formula	system	theory	remark	O 1s core-electron binding energy (CEBE) from the adsorbate-free substrate's vacuum level on a scale anchored to one measured line [eV]	ΔEB(O 1s) relative to the substrate line [eV]
amorphous InGaZnO4 with 6.9 OH groups/nm²	O atom (in Cl2HOZr; bonded to H and Zr, and to In of the surface) of the adsorbed product of the step O-ZrCl3* + H2O → O-ZrCl2(OH)* + HCl (earlier: ZrCl4 binds at O-H and loses Cl as HCl), 0.86 nm⁻² coverage	PBEsol ΔSCF on r²SCAN+rVV10 geometries	its lab check passed, but had no case like this; one small patch, and a learned potential made the glass; the surface is metastable, as it has a lower form; the product may have lower forms	536.15	1.51